Sc5CuSe5S3 (Cm, #8) by PBEsol -> energy of mixing from Sc5CuS8 and Sc5CuSe8 in the F-43m structure -1.175 meV/atom, hole mass (harmonic mean over directions) 0.812 m_e